Simulation summary

compound & symmetry & case & method & remark & result \\
\hline
SbSe2 & C2/m & - & r2SCAN+rVV10 & - & calculated least direct gap 0.96 eV; calculated band gap with spin-orbit coupling 0.85 eV \\
GdO4Ru & P-1, no. 2 & calculated at 600 K & r2SCAN & - & lattice thermal conductivity within one 100 nm grain (a) 1.9 W/(m K); lattice thermal conductivity within one 100 nm grain (b) 2.3 W/(m K); lattice thermal conductivity within one 100 nm grain (c) 1.3 W/(m K) \\
P2S8Zn3 & P-4n2, no. 118 & - & r2SCAN & signs depend on the cell's orientation & electrons' part of the Pockels coefficient (r13) -2.45 pm/V; electrons' part of the Pockels coefficient (r51) -2.37 pm/V \\
Pd2Si3Y3 & Cmcm, no. 63 & CB electrons & r2SCAN with spin–orbit coupling & The undoped crystal's own electrons and holes change the coefficient by 10 μV/K or more up to 10²¹ per cm³ at 300 K, up to 10²¹ at 600 K and up to 10²¹ at 900 K, and the second set's often at heavier doping and lower temperature too. Those values, of which some even have their sign reversed, hang on the overlap, and on giving electrons and holes the same relaxation time. HSE06 gives these bands no gap & Seebeck coefficient at 900 K (doping 1e+18 per cm³) 14 μV/K; Seebeck coefficient at 900 K (doping 1e+19 per cm³) 14 μV/K; Seebeck coefficient at 900 K (doping 1e+20 per cm³) 14 μV/K; Seebeck coefficient at 900 K (doping 1e+21 per cm³) 13 μV/K \\
Cs3Ta(O2)4 & I-42m & - & r2SCAN & - & largest longitudinal e 0.12 C/m²; largest longitudinal d 7.0 pC/N; largest shear d 23.5 pC/N; size of hydrostatic d 0.0 pC/N; largest longitudinal g 97.3 mV m/N; largest thickness coupling k2 0.5 % \\
CuGaGeS4 & I-4, no. 82 & CB electrons & HSE06 with spin–orbit coupling & - & highest power factor over relaxation time (300 K) 7.2 ×10¹⁰ W/(m K² s); highest power factor over relaxation time (600 K) 22 ×10¹⁰ W/(m K² s); highest power factor over relaxation time (900 K) 39 ×10¹⁰ W/(m K² s) \\
Tl4ThTe4 & C2/m & at 300 K & r2SCAN+rVV10 & - & median free path (heat carriers) 13 nm; median speed (heat carriers) 1.0 km/s; median lifetime (heat carriers) 11 ps \\
Ag2CaF8 & P4/mcc, no. 124 & - & r2SCAN & - & mean phonon frequency (Ag) 200 cm-1; mean phonon frequency (Ca) 218 cm-1; mean phonon frequency (F) 293 cm-1 \\
La2ZnO4 & Pnma & electrons & HSE06 with spin–orbit coupling & - & Seebeck coefficient at 300 K (doping 1e+18 per cm³) -422 μV/K; Seebeck coefficient at 300 K (doping 1e+19 per cm³) -230 μV/K; Seebeck coefficient at 300 K (doping 1e+20 per cm³) -79 μV/K \\
In2Te6Zn3 & R3, no. 146 & p-type conduction & r2SCAN with spin–orbit coupling & The undoped crystal's own electrons and holes change the coefficient by 10 μV/K or more up to 10¹⁸ per cm³ at 900 K, and the second set's often at heavier doping and lower temperature too. Those values hang on the gap, and on giving electrons and holes the same relaxation time. r2SCAN usually makes a gap too narrow. HSE06 gives these bands a gap of 1.25 eV & highest power factor over relaxation time (300 K) 5.6 ×10¹⁰ W/(m K² s); highest power factor over relaxation time (600 K) 15 ×10¹⁰ W/(m K² s); highest power factor over relaxation time (900 K) 25 ×10¹⁰ W/(m K² s) \\
B4Ga8O18 & Cm, no. 8 & - & r2SCAN & - & electron Frohlich coupling 1.89; electron polaron binding 146 meV; electron polaron mass 0.61 m_e; hole Frohlich coupling 13.8; mean longitudinal polar phonon 75 meV \\
MgN2Zr & I4_1/amd, no. 141 & CB electrons & HSE06 with spin–orbit coupling & - & Seebeck coefficient at 600 K (doping 1e+18 per cm³) -459 μV/K; Seebeck coefficient at 600 K (doping 1e+19 per cm³) -264 μV/K; Seebeck coefficient at 600 K (doping 1e+20 per cm³) -100 μV/K \\